DFT results

1. perovskite-phase BaZrO3 with Sn occupying 4 of the Zr sites in 8 formula units, disorder modeled by one quasirandom supercell at zero stress: r²SCAN+rVV10 (remark: not checked against measurements) energy with respect to 0.5 BaZrO3 + 0.5 BaSnO3 in their perovskite phases -69.1 meV per formula unit